Calculated properties

1. a-InGaZnO4 (low density, 5.53 g/cc), O atom (bonded to 1 In, 1 Ga and 2 Zn; 2.69 Å from the defect) at an O vacancy (charge +2; the missing O was bonded to 1 In, 1 Ga and 1 Zn; nearest metals Ga at 1.8 Å, Zn at 1.8 Å, In at 2.2 Å, Zn at 2.8 Å and Zn at 3.3 Å): r²SCAN (remark: not checked against measurements; a learned potential made the glass; without the cell's charged background, about 0.2 eV higher per unit of positive charge; with the core hole its sign may differ) ΔEB(O 1s, initial state) with respect to the pristine-film O average 0.12 eV, initial-state O 1s core-level shift (CLS) from the same atom's binding energy in the pristine structure 0.15 eV
2. amorphous In2O3, O atom (bonded to 4 In; 3.77 Å from the defect) at interstitial H (charge +1; as a hydroxyl; nearest metals In at 2.5 Å, In at 2.6 Å, In at 2.7 Å, In at 2.7 Å and In at 2.7 Å): r²SCAN (remark: not checked against measurements; a learned potential made the glass; without the cell's charged background, about 0.2 eV higher per unit of positive charge; with the core hole its sign may differ) ΔEB(O 1s, initial state) with respect to the pristine-film O average 0.35 eV, initial-state O 1s core-level shift (CLS) from the same atom's binding energy in the pristine structure 0.36 eV